Computed values

formula; symmetry; theory; energy of mixing from CdHg2Se3 and CdHg2S3 in the Cc structure [meV/atom]
Cd2Hg4Se5S; P1, No. 1; SOGGA11; 2.990